Calculations on an O atom (bonded to 3 Ga; 2.86 Å from the defect) (the lower in coupling of 2 such) at interstitial H (charge +1; as a hydroxyl; nearest metals Ga at 2.5 Å, Ga at 2.5 Å, Ga at 2.8 Å, Ga at 2.9 Å and Ga at 3.2 Å) in amorphous Ga2O3 with r²SCAN (remark: such values missed their lab check; a learned potential made the glass; includes a lasting rearrangement of the glass) yield a quadrupole coupling C_Q of ¹⁷O of 5.18 MHz and a field-gradient asymmetry η of 0.78.
With LAK on r²SCAN geometries, we obtain for an O atom (bonded to 1 In, 1 Ga and 2 Zn; 3.60 Å from the defect) at an O vacancy holding one H (charge -1; as H on metal; the missing O was bonded to 1 In and 3 Zn; nearest metals Zn at 1.7 Å, In at 1.8 Å, Zn at 2.2 Å, Zn at 2.5 Å and Zn at 3.5 Å) in amorphous 1:1:2 indium-gallium-zinc oxide (remark: such values missed their lab check; a learned potential made the glass; it may ionize in a larger cell; metals trap two of the electrons, and in HSE06 such forms are almost never as stable as charge +1) a quadrupole coupling C_Q of ¹⁷O of -1.95 MHz.
Calculations on an O atom (bonded to 3 Ga; 2.77 Å from the defect) at an O vacancy (charge 0; the missing O was bonded to 3 Ga; nearest metals Ga at 1.5 Å, Ga at 1.5 Å, Ga at 2.4 Å, Ga at 2.9 Å and Ga at 3.3 Å) in non-crystalline Ga-Zn oxide of metal composition Ga:Zn = 5:1 with LAK on r²SCAN geometries (remark: such values missed their lab check; a learned potential made the glass) yield a quadrupole coupling C_Q of ¹⁷O of 5.73 MHz.
With HSE06 on r²SCAN geometries, we obtain for an O atom (bonded to 1 Ga and 2 Zn; 2.69 Å from the defect) at an O vacancy with one H 4.0 Å away (charge -1; as H on metal; the missing O was bonded to 2 Ga and 2 Zn; the metals nearest to the vacant site are Ga at 1.3 Å, Zn at 1.8 Å, Zn at 2.1 Å, Zn at 3.2 Å and Zn at 3.4 Å) in amorphous Ga-Zn oxide (Ga:Zn = 1:1) (remark: such values missed their lab check; a learned potential made the glass; metals trap two of the electrons) a quadrupole coupling C_Q of ¹⁷O of 4.93 MHz.
With r²SCAN, we obtain for an O atom (bonded to 2 Ga and 1 Zn; 3.69 Å from the defect) at interstitial H (charge +1; as a hydroxyl; nearest metals Zn at 2.5 Å, Zn at 2.6 Å, Zn at 2.6 Å, Zn at 2.7 Å and Zn at 2.7 Å) in non-crystalline Ga-Zn oxide of metal composition Ga:Zn = 1:5 (remark: such values missed their lab check; a learned potential made the glass; includes a lasting rearrangement of the glass) a quadrupole coupling C_Q of ¹⁷O of 4.99 MHz and a field-gradient asymmetry η of 0.86.
Calculations on an O atom (bonded to 4 Zn; 3.04 Å from the defect) at interstitial H (charge -1; as a hydroxyl; nearest metals Zn at 2.3 Å, Zn at 2.3 Å, Zn at 2.5 Å, Zn at 2.6 Å and Zn at 2.8 Å) in amorphous 2:1:3 indium-gallium-zinc oxide with r²SCAN (remark: such values missed their lab check; a learned potential made the glass; metals trap two of the electrons, and in HSE06 such forms are almost never as stable as charge +1; includes a lasting rearrangement of the glass) yield a quadrupole coupling C_Q of ¹⁷O of 2.93 MHz and a field-gradient asymmetry η of 0.34.
With LAK on r²SCAN geometries, we obtain for an O atom (bonded to 1 In and 3 Zn; 3.47 Å from the defect) at an O vacancy (charge 0; the missing O was bonded to 1 Ga and 3 Zn; nearest metals Zn at 1.5 Å, Ga at 1.6 Å, Zn at 2.0 Å, Zn at 2.7 Å and Zn at 3.5 Å) in amorphous 1:3:6 indium-gallium-zinc oxide (remark: such values missed their lab check; a learned potential made the glass) a quadrupole coupling C_Q of ¹⁷O of -1.00 MHz.
Calculations on an O atom (bonded to 3 In and 1 Ga; 3.87 Å from the defect) at interstitial H (charge +1; as a hydroxyl; nearest metals Ga at 2.5 Å, In at 2.6 Å, In at 2.6 Å, In at 2.8 Å and Zn at 3.2 Å) in amorphous In-Ga-Zn oxide (In:Ga:Zn = 2:3:1) with HSE06 on r²SCAN geometries (remark: such values missed their lab check; a learned potential made the glass; includes a lasting rearrangement of the glass) yield a quadrupole coupling C_Q of ¹⁷O of -0.94 MHz.
Calculations on an O atom (bonded to 3 In; 2.89 Å from the defect) at an O vacancy (charge +2; the missing O was bonded to 2 In and 1 Ga; nearest metals Ga at 2.1 Å, In at 2.3 Å, In at 2.4 Å, In at 3.4 Å and In at 3.6 Å) in non-crystalline In-Ga oxide of metal composition In:Ga = 2:1 with LAK on r²SCAN geometries (remark: such values missed their lab check; a learned potential made the glass) yield a quadrupole coupling C_Q of ¹⁷O of 5.33 MHz.
Calculations on an O atom (bonded to 4 In; 3.97 Å from the defect) at an O vacancy holding two H (charge 0; as two H on metals; the missing O was bonded to 3 In; nearest metals In at 2.1 Å, In at 2.2 Å, In at 2.2 Å, In at 3.0 Å and In at 3.4 Å) in amorphous 4:1:1 indium-gallium-zinc oxide with r²SCAN (remark: such values missed their lab check; a learned potential made the glass) yield a quadrupole coupling C_Q of ¹⁷O of 2.90 MHz and a field-gradient asymmetry η of 0.84.
Calculations on an O atom (bonded to 2 In and 1 Ga; 3.77 Å from the defect) at an O vacancy with one H 4.4 Å away (charge +1; as H on metal; the missing O was bonded to 2 Ga and 1 Zn; the metals nearest to the vacant site are Ga at 1.8 Å, Ga at 2.0 Å, Zn at 2.7 Å, Zn at 2.9 Å and Zn at 3.2 Å) in melt-quenched amorphous InGaZnO4 (quench rate 3 K/ps) with HSE06 on r²SCAN geometries (remark: such values missed their lab check; a learned potential made the glass) yield a quadrupole coupling C_Q of ¹⁷O of 5.98 MHz.
Calculations on an O atom (bonded to 1 In and 2 Ga; 3.31 Å from the defect) at interstitial H (charge -1; as a hydroxyl; nearest metals Ga at 2.6 Å, Ga at 2.6 Å, Ga at 2.7 Å, Ga at 2.8 Å and Ga at 3.0 Å) in amorphous In-Ga oxide (In:Ga = 1:5) with HSE06 on r²SCAN geometries (remark: such values missed their lab check; a learned potential made the glass; metals trap two of the electrons, and in HSE06 such forms are almost never as stable as charge +1; includes a lasting rearrangement of the glass) yield a quadrupole coupling C_Q of ¹⁷O of 6.22 MHz.